First-principles data

compound & method & remark & result \\
\hline
cubic InAs(110)/cubic CdSe(110) & r2SCAN+rVV10 & - & work of separation 1.13 J/m²; minimum atom–atom separation across the interface 2.60 angstrom; interface dipole -0.21 eV \\
Ia-3 Lu2O3(110) on Pm-3m FeCo(110) & r2SCAN+rVV10 & this method missed its lab check & out-of-plane ε$_{∞}$ of the film 3.93 \\
GaN/a-Be$_{0.8}$Ta$_{0.2}$O$_{1.3}$ interface & dielectric-dependent PBE0 & a learned potential made the glass & calculated band gap of the dielectric 6.942 eV \\
rhombohedral NiS(11-20)/rock-salt MgO(100) & r2SCAN+rVV10 & this method failed a lab check: work of separation & work of separation 0.48 J/m² \\
Ga$_{2}$AsSb(001)–TiCu interface & r2SCAN with HSE06 band edges & this method failed its lab check & n-type barrier height 0.03 eV; p-type barrier height 0.39 eV \\
bilayer TaSe3 & r2SCAN+rVV10 & - & out-of-plane interlayer force constant per unit area 64.2 GPa/nm; shear stiffness K$_{s}$ 16.3 GPa/nm; interlayer gap d$_{gap}$ (nucleus to nucleus) 1.272 angstrom \\
GaN/a-Ta$_{0.8}$La$_{0.2}$O$_{2.3}$ interface & DFT-r2SCAN & a learned potential made the glass & insulator density 6.934 g/cm³; optical permittivity of the dielectric 3.995 \\
vertical ZrS$_{2}$/Mo$_{x}$W$_{1-x}$Te$_{2}$ (x = 0.75) heterostructure of monolayers & r2SCAN+rVV10 with HSE06 band edges & unreliable, as it has next to no gap; this method failed a lab check: barrier for holes & valence-band edge of Mo$_{0.75}$W$_{0.25}$Te$_{2}$ above that of ZrS$_{2}$ 1.819 eV \\
GaN/a-Si$_{0.7}$Ge$_{0.3}$O$_{2}$ interface & r2SCAN with hybrid band edges & a learned potential made the glass & valence-band edge of GaN above that of Si$_{0.7}$Ge$_{0.3}$O$_{2}$ 2.777 eV \\
Tl(0001) on Sr-terminated SrSnO$_{3}$(010) & r2SCAN+rVV10 with HSE06 band edges & - & n-type barrier height 0.49 eV \\
F-43m YPtSb(110) on Pnma GeSe(100) & r2SCAN+rVV10 with HSE06 band edges & - & valence-band edge of YPtSb above that of GeSe 0.96 eV; conduction-band edge of YPtSb above that of GeSe 0.27 eV \\
a-HfSiO$_{4}$/crystalline Ir$_{3}$Pt interface & r2SCAN with HSE06 band edges & a learned potential made the glass; doubtful & p-type barrier height 3.377 eV \\